| Compound | Space group | Case | Method | Remark | Result | expt. |
|---|---|---|---|---|---|---|
| HgMg$_{7}$Te$_{8}$ | Pm | - | RPBE | - | hole eff. mass (directional harmonic avg.) 0.453 m_0 | - |
| cubic MoF$_{6}$ | - | - | DFT-r2SCAN | doubtful | hole eff. mass (directional harmonic avg.) 7.688 m_0 | - |
| Mg$_{2}$TiGeO$_{6}$ | R3 | uniaxially strained by +1.6% along [0001], zero transverse strain | DFT (LDA) | - | hole eff. mass (directional harmonic avg.) 1.456 m_0 | - |
| Cd3SSe2 | R3 | +3% biaxial strain in the (0001) plane | DFT-r2SCAN | - | hole eff. mass (directional harmonic avg.) 0.294 m_0; total energy per atom referenced to zero strain 12.05 meV per atom; direction-averaged in-plane stress σ$_{ip}$ (positive for tension) 2.417 GPa | - |
| Zn$_{6}$S$_{5}$Se | P3m1 | - | PBE+rVV10L | - | hole eff. mass (directional harmonic avg.) 0.413 m_0 | - |
| La$_{2}$LuAlO$_{6}$ | C2/m | - | r2SCAN+rVV10 | - | hole eff. mass (directional harmonic avg.) 1.378 m_0 | - |
| GaAlO3 | R3 | +0.75% biaxial strain in the (0001) plane | DFT-PBE | - | hole eff. mass (directional harmonic avg.) 2.238 m_0; total energy per atom referenced to zero strain 1.476 meV per atom; direction-averaged in-plane stress σ$_{ip}$ (positive for tension) 3.559 GPa | - |
| Na$_{2}$AgBi$_{3}$S$_{6}$ | C2/m | +1% (001) biaxial strain | DFT-r2SCAN | doubtful | hole eff. mass (directional harmonic avg.) 0.517 m_0 | - |
| monoclinic HfO$_{2}$ | - | - | DFT-r2SCAN | - | hole eff. mass (directional harmonic avg.) 2.518 m_0 | - |
| spinel CdIn$_{2}$S$_{4}$ | - | - | BLYP | - | hole eff. mass (directional harmonic avg.) 0.973 m_0 | hole mass 0.3 m_e |
| AlGa$_{3}$P$_{4}$ | P$\bar{4}$3m | - | DFT-r2SCAN | - | hole eff. mass (directional harmonic avg.) 0.263 m_0 | - |
| GeSi2N4 | Cc | +1% uniaxial strain along [010], other dimensions held | GFN1-xTB (tight binding) | doubtful | hole eff. mass (directional harmonic avg.) 2.799 m_0 | - |